First-principles data

At the DFT (PBEsol) level, YSc2Pt9 in P4/mmm shows a DOS within ~0.4 eV of E_F of 0.625 states/eV per atom.
According to DFT (r2SCAN), a neutral Va(Ba) center (14-fold site) in Ba5Pd2Bi in Fmmm (supercell size: 32 atoms, reference: pure elements) has an E_f of 0.22 eV.
According to DFT (LDA), a Li(Cu) center in Ba2CuZnO4 in P4/mmm (1/4 substitution) has a DOS within ~0.4 eV of E_F of 0.095 states/eV per atom.
At the DFT (PBEsol) level, RhPSe in P2_13 shows a formation energy of -0.70 eV/atom.
According to r2SCAN-L, ZrTiTe3 in P2_1/m (remark: doubtful: it includes the strain energy of another functional's geometry) has a formation energy of -0.91 eV/atom.
At the hybrid DFT (HSE06) level, O substituting for F in BaPbF6 in R-3m (8.33% O) shows a unit-cell parameter a of 7.695 Å, a lattice parameter c of 7.714 Å, a mean separation between the doped site and its nearest neighbour (NN) of 2.108 Å and a change in average atomic volume of 0.981 %.
At the DFT (PBEsol) level, a Mg(Sn) center (site 1 of 3) in ordered Sn1.5Si5.5C in P3m1 (1/9 substitution) shows an energy of substitution of -0.06 eV.
According to DFT (r2SCAN), a Br(Cl) center (2-fold site) in potassium manganese chloride (KMnCl3) in I4/mcm (1/24 substitution) has a computed largest E_g near the Fermi energy of 3.641 eV and a computed highest occupied to lowest unoccupied eigenvalue gap of 3.641 eV.
At the hybrid DFT (HSE06) level, the (001) surface plane of orthorhombic lanthanum yttrium oxide (slab thickness = 8.8 Å) shows a computed minimum direct band gap of 4.719 eV.
At the DFT (PBEsol) level, Ti4NiGaN2 in P-6m2 shows a bulk modulus of 184 GPa.
At the DFT (r2SCAN) level, Ba2Cu2SO3 in Fmmm shows a Debye temperature derived from elastic moduli of 341.9 K.
At the DFT (r2SCAN) level, a neutral Va(Zr) center in ordered Hf0.5Zr0.5TaGe in I4mm (30-atom simulation cell) shows a DOS within ~0.4 eV of E_F of 0.545 states/eV per atom.
According to DFT (LDA), PtNi5 in P4/mmm (remark: doubtful: it includes the strain energy of another functional's geometry) has a formation energy of 0.04 eV/atom.
According to HSE12, the (010) surface plane of ordered Sc0.4In0.2Al0.4N in Imm2 (slab thickness = 6.6 Å) has a computed band gap E_g of 3.09 eV.
At the hybrid DFT (HSE06) level, a Si(Ga) center in NiGaSn in F-43m (1/8 substitution) shows a DOS within ~0.4 eV of E_F of 0.270 states/eV per atom.
At the DFT (LDA) level, the (010) surface of TaAu5 in Amm2 (7.0 Å film) shows a vacuum work function of 4.97 eV.